{"formula": "gaseous CuH(acac)", "case": "name: (acetylacetonato)hydridocopper", "xc": "G0W0@ωB97X-D3(BJ)//ωB97X-D3(BJ)", "remark": "not checked against measurements", "electron binding energy of occupied level 1, numbered downward from the highest with degenerate levels taken together [eV]": 9.0, "electron binding energy of occupied level 2, numbered downward from the highest with degenerate levels taken together [eV]": 9.4, "electron binding energy of occupied level 3, numbered downward from the highest with degenerate levels taken together [eV]": 9.9, "electron binding energy of occupied level 4, numbered downward from the highest with degenerate levels taken together [eV]": 10.4, "electron binding energy of occupied level 5, numbered downward from the highest with degenerate levels taken together [eV]": 10.9, "electron binding energy of occupied level 6, numbered downward from the highest with degenerate levels taken together [eV]": 11.3}
{"formula": "amorphous In-Ga-Zn oxide (In:Ga:Zn = 3:2:1)", "case": "In atom (bonded to 5 O at 2.09 to 2.21 Å), defect-free, quenched sample 4", "xc": "LAK on r2SCAN geometries", "remark": "such values missed their lab check, which had only other elements; a learned potential made the glass", "¹¹⁵In quadrupolar coupling constant C_Q [MHz]": 237}
{"formula": "θ_O = 0.5 ML on Mo(110), threefold hollow sites, (2×1)", "case": "band of the antisymmetric Mo-O stretch of O bonded to three Mo and Si (the lower in wavenumber of 2 such; one mode per cell) at the reacting site after the step SiMe3(NMe2) → SiMe3* + NMe2*, 1.1 nm² surface cell", "xc": "DFT-PBEsol", "remark": "such values missed their lab check in r2SCAN+rVV10; the product may have lower forms", "harmonic vibrational frequency [cm^-1]": 356}
{"formula": "HfO2(-111) (monoclinic, hydroxylated, 2.3 terminal OH nm⁻² + 2.3 bridging OH nm⁻²)", "case": "surface Hf atom (bonded to 6 O, and to Cl of the adsorbate; 1.6 Å below the adsorbate-free surface's top heavy atom) beside intact adsorbed HfCp2Cl2, areal coverage of 0.76 per square nanometer", "xc": "r2SCAN ΔSCF on r2SCAN+rVV10 geometries", "remark": "its lab check passed, but had no case like this; less sure for a transition metal in a compound", "ΔEB(Hf 4f7/2) relative to the substrate line [eV]": 0.15, "initial-state Hf 4f7/2 chemical shift referenced to the substrate signal [eV]": 0.13, "core-hole screening contribution to the Hf 4f7/2 BE shift relative to the substrate signal [eV]": 0.02}